Compound; Method; Remark; Segregation energy relative to the most stable site in bulk Rh (negative = favourable) [eV]
Ru diffusion along the Σ5 (310)[001] symmetric tilt grain boundary in fcc Rh; PBEsol; "the same calculation in r2SCAN missed its lab check; not relaxed in its magnetic state"; -0.09